Ag2GeSSe2 [Cmc21], (100) surface, 6.1 Å film
functional: vdW-DF3-opt2
ionization energy: 5.7 eV

barium copper telluride (BaCu2Te2) [Pnma], (010) slab, 6.6 Å film
functional: HSEsol
ionization energy: 4.3 eV

SnGeS2Se2 [P21/m], two-dimensional structure, 2 layers
functional: DFT (r2SCAN)
ionization energy: 6.1 eV

InAl2NAs2 [P3m1], (11-20) surface, 3.9 Å film
functional: DFT (LDA)
ionization energy: 5.5 eV

SbS2, Bi substituting for S (next to 1 Sb) in a sheet, 1 in 20
functional: DFT-PBEsol
remark: doubtful
ionization energy: 4.4 eV

CoAs2O6 [P-31m], (11-20) slab, 9.6 Å film
functional: DFT (r2SCAN)
remark: not the ground state
ionization energy: 6.7 eV

MgCd2Se3 [P-3m1], (10-10) surface, 10.3 Å film
functional: MS0
remark: doubtful: this method may have relaxed the cell to another structure than the given one
ionization energy: 5.2 eV

magnesium mercury telluride (MgHg2Te3) [Cc], (010) slab, 13.7 Å film
functional: DFT-PBEsol
ionization energy: 5.1 eV

CoVO4 [C2/m], (100) surface, 5.5 Å film
functional: BEEF-vdW
ionization energy: 7.5 eV

tin nickel fluoride (Sn2NiF6) [P-3], (10-10) slab, 15.2 Å film
functional: HSE03
ionization energy: 6.9 eV

Sr2NbN3 [C2/c], (001) surface, 18.7 Å film
functional: TASK
ionization energy: 3.7 eV

rubidium hexaiodopalladate (Rb2PdI6) [I4/m], (101) slab, 12.7 Å film
functional: DFT-PBEsol
ionization energy: 5.4 eV

Pb5S2I6 [C2/m], two-dimensional structure, 1 layer
functional: r²SCAN+rVV10
ionization energy: 6.2 eV

Mg2SeI2, S substituting for Se in a sheet, 1 in 7
functional: hybrid DFT (HSE06)
ionization energy: 6.8 eV

neodymium yttrium sulfide (NdY3S6) [P21/m], (001) slab, 10.6 Å film
functional: hybrid DFT (HSE06)
ionization energy: 5.8 eV

GaSF [P3m1], sheet, 1 layer
functional: HISS
remark: doubtful
ionization energy: 8.2 eV

La2OSe2 [Cmc21], (110) surface, 16.1 Å film
functional: hybrid DFT (HSE06)
ionization energy: 5.4 eV

sodium lithium beryllium arsenide (NaLiBe2As2) [P-3m1], (11-20) slab, 3.8 Å film
functional: hybrid DFT (HSE06)
ionization energy: 4.5 eV

beryllium silver tin sulfide (BeAg2SnS4) [I-4], (100) slab, 5.6 Å film
functional: HISS
ionization energy: 6.5 eV

Cd5SSeTe3 [Cm], (010) surface, 6.7 Å film
functional: DFT-PBEsol
ionization energy: 5.5 eV

Hf2S3Se [P21/m], two-dimensional structure, 3 layers
functional: r²SCAN+D3(BJ)
ionization energy: 6.3 eV

tantalum tungsten rhenium sulfide (TaWReS6) [Cm], two-dimensional structure, 1 layer
functional: HSE06+D3(BJ)
ionization energy: 6.2 eV

barium magnesium sulfide (BaMgS2) [Pnma], (001) slab, 20.7 Å film
functional: hybrid DFT (HSE06)
ionization energy: 6.4 eV

hafnium zirconium sulfide (HfZr2S6) [P-3m1], (11-20) slab, 7.0 Å film
functional: DFT (r2SCAN)
ionization energy: 6.1 eV